At the HSE06 + SOC level, Si0.46875Ge0.53125/Ge on Si(001) shows a conduction band step from Si₀.₄₆₈₇₅Ge₀.₅₃₁₂₅ to Ge of 0.202 eV, a valence band step from Ge to Si₀.₄₆₈₇₅Ge₀.₅₃₁₂₅ of -0.505 eV, a calculated energy gap of Si₀.₄₆₈₇₅Ge₀.₅₃₁₂₅ of 0.758 eV and a calculated energy gap of Ge of 0.455 eV. At the HSE06 + SOC level, the In₀.₁₈₇₅Ga₀.₈₁₂₅As₀.₉₃₇₅Sb₀.₀₆₂₅–MgSSe (31.25% Se) heterointerface (substrate: MgS₀.₆₈₇₅Se₀.₃₁₂₅(110)) (remark: this method failed a lab check: barrier for electrons) shows a conduction band step from In₀.₁₈₇₅Ga₀.₈₁₂₅As₀.₉₃₇₅Sb₀.₀₆₂₅ to MgS₀.₆₈₇₅Se₀.₃₁₂₅ of 0.759 eV. At the HSE06 + SOC level, the cadmium selenide–CdSeTe (18.75% Te) heterointerface (substrate: GaSb(001)) shows a conduction band step from CdSe to CdSe₀.₈₁₂₅Te₀.₁₈₇₅ of 0.086 eV, a valence band step from CdSe₀.₈₁₂₅Te₀.₁₈₇₅ to CdSe of -0.286 eV, a calculated energy gap of CdSe of 1.388 eV and a calculated energy gap of CdSe₀.₈₁₂₅Te₀.₁₈₇₅ of 1.189 eV. At the HSE06 + SOC level, the In₀.₆₂₅Al₀.₀₆₂₅Ga₀.₃₁₂₅P–AlGaAs (81.25% Al) heterointerface (substrate: GaAs(001)) shows a conduction band step from In₀.₆₂₅Al₀.₀₆₂₅Ga₀.₃₁₂₅P to Al₀.₈₁₂₅Ga₀.₁₈₇₅As of 0.140 eV, a valence band step from Al₀.₈₁₂₅Ga₀.₁₈₇₅As to In₀.₆₂₅Al₀.₀₆₂₅Ga₀.₃₁₂₅P of -0.010 eV, a calculated energy gap of In₀.₆₂₅Al₀.₀₆₂₅Ga₀.₃₁₂₅P of 1.837 eV and a calculated energy gap of Al₀.₈₁₂₅Ga₀.₁₈₇₅As of 1.967 eV. At the a dielectric-dependent hybrid + SOC level, the KTa₀.₂₅Sb₀.₇₅O₃–calcium zirconate heterointerface (substrate: SrTiO₃(001)) (remark: this method failed a lab check: barrier for electrons) shows a conduction band step from KTa₀.₂₅Sb₀.₇₅O₃ to CaZrO₃ of 2.924 eV. At the HSE06 + SOC level, Hg0.5625Cd0.4375Te/MgTe on CdTe(001) shows a conduction band step from Hg₀.₅₆₂₅Cd₀.₄₃₇₅Te to MgTe of 1.686 eV, a valence band step from MgTe to Hg₀.₅₆₂₅Cd₀.₄₃₇₅Te of 0.933 eV, a calculated energy gap of Hg₀.₅₆₂₅Cd₀.₄₃₇₅Te of 0.315 eV and a calculated energy gap of MgTe of 2.935 eV. According to HSE06 + SOC, the In₀.₃₇₅Al₀.₆₂₅As₀.₁₈₇₅Sb₀.₈₁₂₅–InGaSb (68.75% In) heterointerface (substrate: InAs₀.₅Sb₀.₅(001)) has a conduction band step from In₀.₃₇₅Al₀.₆₂₅As₀.₁₈₇₅Sb₀.₈₁₂₅ to In₀.₆₈₇₅Ga₀.₃₁₂₅Sb of -0.494 eV, a valence band step from In₀.₆₈₇₅Ga₀.₃₁₂₅Sb to In₀.₃₇₅Al₀.₆₂₅As₀.₁₈₇₅Sb₀.₈₁₂₅ of -0.349 eV, a calculated energy gap of In₀.₃₇₅Al₀.₆₂₅As₀.₁₈₇₅Sb₀.₈₁₂₅ of 0.976 eV and a calculated energy gap of In₀.₆₈₇₅Ga₀.₃₁₂₅Sb of 0.133 eV. At the HSE06 + SOC level, the ZnCdS (37.5% Zn)–Zn₀.₈₁₂₅Cd₀.₁₈₇₅S₀.₈₇₅Se₀.₁₂₅ heterointerface (substrate: ZnS₀.₇₅Te₀.₂₅(001)) shows a conduction band step from Zn₀.₃₇₅Cd₀.₆₂₅S to Zn₀.₈₁₂₅Cd₀.₁₈₇₅S₀.₈₇₅Se₀.₁₂₅ of 0.493 eV, a valence band step from Zn₀.₈₁₂₅Cd₀.₁₈₇₅S₀.₈₇₅Se₀.₁₂₅ to Zn₀.₃₇₅Cd₀.₆₂₅S of -0.127 eV, a calculated energy gap of Zn₀.₃₇₅Cd₀.₆₂₅S of 2.405 eV and a calculated energy gap of Zn₀.₈₁₂₅Cd₀.₁₈₇₅S₀.₈₇₅Se₀.₁₂₅ of 2.770 eV.